Calculated properties

We ran PET-OMAD-S (machine-learned potential) on ScAlIn2O6 (R3) (+1.2% biaxial strain in the (10-10) plane) and found that its elastic strain energy is 2.918 meV atom⁻¹ and its average in-plane stress (tensile positive) is 3.414 GPa.

When ordered Hf0.75Zr0.25O2 (Amm2) (+2% uniaxial strain along [001], other dimensions held) is calculated with MACE-MPA-0 (machine-learned potential), the elastic strain energy is 3.522 meV atom⁻¹ and the axial stress under uniaxial loading (tensile positive) is 4.751 GPa.